Simulation summary

LiMnAs [P4/nmm], (100) surface, 5.7 Å film by DFT-PBEsol (remark: not the ground state) -> E_surf 0.8 J/m2
face-centered cubic copper, (0 0 1) surface plane, 21.7 Å thin film by DFT-PBE -> E_surf 1.4 J/m2; vs experiment: Cu (Fm-3m): mean surface energy = 1.72 J/m² (polycrystal)
Pb5Se3Te2 [C2/m], (100) surface, 6.5 Å film by MACE-MPA-0 (machine-learned potential) -> E_surf 0.3 J/m2
trigonal InAl5Sb6 [P31m, #157], (10-10) surface plane, 13.1 Å thin film by DFT (LDA) -> E_surf 0.6 J/m2